[r²SCAN on HSE06 geometries] tetragonal SrTiO3 in I4/mcm, vacancy of Ti, charge -3, spin 1/2, about C1 symmetry, nucleus: Sr with 12 O at 2.44 to 2.97 Å, 2.44 Å from the atom with the most spin, mean of 2 alike (remark: this charge is never the stable one; some of the distortion may be the host's own; the isotropic part lacks core polarization): isotropic ⁸⁷Sr hyperfine coupling a = 4.44 MHz, axial ⁸⁷Sr hyperfine coupling b (A∥ = a + 2b) = -0.24 MHz